First-principles data

Formula  Space group  Case  Theory  Remark  Result
dissociation of adsorbed HCOOH into adsorbed COOH and H on CH<sub>2</sub>CHCH<sub>2</sub>-precovered Mo(110) (2.7 CH<sub>2</sub>CHCH<sub>2</sub> per nm²)  -  slab area 1.12 × 10⁻¹⁴ cm² per cell  rev-vdW-DF2  -  r(C···H) of the scissile bond in the transition structure 1.41 angstrom; magnitude of the TS imaginary frequency with the slab atoms held fixed 518 cm⁻¹; net atomic Bader charges summed over the adsorbate in the transition state -1.04 e; ΔE<sub>ZPE</sub>‡ for the forward reaction -0.13 eV
Ru(NH<sub>2</sub>OH)(OH)(H<sub>2</sub>O)<sub>4</sub>⁺ (aq)  -  octahedral, singlet, ligand bound by 1 amine N, protonated at O on N; ligand, in any protonation state: hydroxylamine  ωB97M-V/SMD//B3LYP-D4 with no outer waters  -  highest occupied orbital eigenvalue ε<sub>H</sub> -7.676 eV; LUMO energy (may be a diffuse state) 0.480 eV; ΔG<sub>solv</sub> (implicit solvent) -344.6 kJ mol⁻¹; μ about the COM 8.61 D
InGaZnO<sub>4</sub> in a low-density amorphous state at 4.75 g/cm³  -  O atom (bonded to 1 In, 1 Ga and 1 Zn at 1.80 to 2.08 Å), quenched sample no. 4, free of defects  r2SCAN with semicore states  such values missed their lab check; a learned potential made the glass  ¹⁷O quadrupolar coupling constant C_Q 4.89 MHz
wurtzite-structure Al<sub>0.75</sub>Sc<sub>0.25</sub>N with 8.33% of its cation sites occupied by La  -  (0001) film, +3% biaxial strain, one Al<sub>32</sub>Sc<sub>12</sub>La<sub>4</sub>N<sub>48</sub> SQS  r2SCAN+rVV10  -  effective coordination number around N 3.6; mean bond length at N sites 1.977 angstrom
otherwise H-saturated Si(001)(2×1) containing SB steps without rebonding  -  reaction GeH2(g) → GeH2* (addition to dangling bonds; the Ge atom bridges the two sites) at two neighbouring atoms of a step's edge (bare Si and bare Si), slab model with a 4.73 nm² lateral cell  rev-vdW-DF2//r2SCAN+rVV10  not checked against measurements; a structure isn't fully relaxed; one of the step's bonds has already formed  energy of adsorption before reaction, with negative values for bound states -1.85 eV
bare W(110) slab  -  surface W atom (bonded to 10 W, and to C of the adsorbate; level with the adsorbate-free surface's top heavy atom; one of 2 alike) beside reacted AlMe3 (split into CH3Al (on W) and 2 × CH3 (on W)), coverage 0.88 × 10¹⁴ cm⁻²  r2SCAN+rVV10  other products may be lower  shortest W–W bond length 2.69 angstrom; longest W-W bond distance 3.18 angstrom; W–C bond length to the adsorbate 2.27 angstrom
(2×2) phase of fcc-site O on Ir(111) at 1/4 ML coverage  -  surface Ir atom (bonded to 9 Ir, and to Cl of the adsorbate; 1.2 Å below the adsorbate-free surface's top heavy atom) beside reacted SiMe3Cl (split into C3H9Si (on O) and Cl (on Ir)), coverage 0.98 × 10¹⁴ cm⁻²  RPBE ΔSCF on r2SCAN+rVV10 geometries  its lab check passed, but had no case like this; other products may be lower  E<sub>B</sub>(Ir 4f7/2) (E<sub>F</sub> = 0, calibrated to one experimental line) 60.57 eV; Ir 4f7/2 binding energy shift relative to the substrate peak -0.24 eV
Ca2In  Pnma  r2SCAN structure, axes b < a < c  r2SCAN+SOC  -  resistivity–mean free path product for transport along a, constant-λ approximation 39.6 ×10⁻¹⁶ Ω m²; ρ₀λ product along b (constant mean free path approximation) 38.4 ×10⁻¹⁶ Ω m²; ρ₀λ product along c (constant mean free path approximation) 69.8 ×10⁻¹⁶ Ω m²; ρλ product (constant mean free path, from the direction-averaged conductivity) 45.7 ×10⁻¹⁶ Ω m²
amorphous indium gallium oxide with an atomic In:Ga ratio of 1:5  -  O atom (bonded to 2 In and 2 Ga at 1.84 to 2.64 Å), quenched sample no. 2, free of defects  r²SCAN  such values missed their lab check; a learned potential made the glass; the sign means little, as η is near 1  ¹⁷O quadrupolar coupling constant C_Q -2.91 MHz; quadrupole asymmetry parameter η 0.93
single Pt adatom on TiN(111) with 1 ML of O occupying the sites of the next N layer  -  -  transition-state theory on r2SCAN+rVV10  this method missed its lab check on barriers; the adatom is metastable, as it's lower once it enters or rearranges the surface; an idealized termination  site-to-site jump frequency per path along the easiest direction at 25 °C 2.6e+07 s⁻¹; site-to-site jump frequency per path along the easiest direction at 100 °C 3.4e+08 s⁻¹; site-to-site jump frequency per path along the easiest direction at 250 °C 6.4e+09 s⁻¹; site-to-site jump frequency per path along the easiest direction at 400 °C 3.2e+10 s⁻¹
tetragonal (P42/nmc) HfO2 with N on 3.12% of the anion sites and compensating vacancies on 1.56% of the O sites  -  stress-free, Hf32O61N2 cell  r2SCAN+rVV10  not checked against measurements; the tetragonal cell is distorted, and is tetragonal only on average; the atoms moved further after the cell was relaxed, which leaves some stress  orientationally averaged ε<sub>∞</sub> 4.84
bare α-Al2O3(0001)  -  C atom (bonded to 3 H and Ga, and to Al of the surface) of intact adsorbed GaMe3, coverage 0.73 per nm²  PBEsol ΔSCF on r2SCAN+rVV10 geometries  not checked against measurements; at best metastable, as a reacted form is lower  chemical shift ΔE<sub>b</sub> of the C 1s core level relative to C with 3 H and one Ga as bonded neighbours in an isolated Ga(CH3)3 molecule 0.00 eV
aqueous conversion of [Ni(C2O4)2(H2O)2]²⁻ (octahedral, triplet, ligand bound by 4 carboxyl O) to [Ni(C2O4)2(H2O)]²⁻ (square pyramidal, triplet, ligand bound by 4 carboxyl O)  -  balanced by liquid water; ligand, in any protonation state: oxalate  ωB97M-V/SMD//B3LYP-D4 with no outer waters  not checked against measurements  standard Gibbs energy difference (products − reactants) at 25 °C 20.0 kJ mol⁻¹
initially bare CoSi2(111), ending in a Si-Co-Si trilayer, after adsorbing 8.2 F per nm²  -  periodic surface cell, 1.10 nm² in area  r2SCAN+rVV10  -  Bader charge state (average net charge) of newly added F attached to 1 Si -0.86 e; average F–Si bond length of added F bonded to 1 Si 1.588 angstrom
bixbyite In2O3  Ia-3  Ca on In's site, C2-symmetric In site, charge -1, no free-carrier scattering, 1e20 defects/cm³  r2SCAN + T-matrix and Boltzmann transport  this method missed its lab check on dopants that give free carriers; the defect's scattering is probably a little low  lattice thermal conductivity at room temperature with a boundary scattering length of 20 nm 3.66 W/m·K; lattice thermal conductivity at room temperature with a boundary scattering length of 100 nm 6.13 W/m·K; lattice thermal conductivity at room temperature with a boundary scattering length of 1000 nm 10.3 W/m·K
monoclinic gallium sesquioxide  -  diffusion of interstitial Ti, path: the lowest for long-range travel along one line, charge +4  r²SCAN  a rival form or path lies close; not checked against measurements  minimum eigenvalue of ΔP<sub>ij</sub> = P<sub>ij</sub>(saddle) − ⟨P<sub>ij</sub>(ground state)⟩, averaged over orientations, P being the elastic dipole tensor (positive for expansion) -10.1 eV; ΔP<sub>2</sub> (ΔP<sub>1</sub> ≤ ΔP<sub>2</sub> ≤ ΔP<sub>3</sub>), principal values of the saddle-point elastic dipole minus the orientation-averaged ground-state dipole, positive = expansive -0.3 eV; highest principal value of the activation elastic dipole tensor (saddle point minus orientation-averaged ground state, positive for expansion) 20.3 eV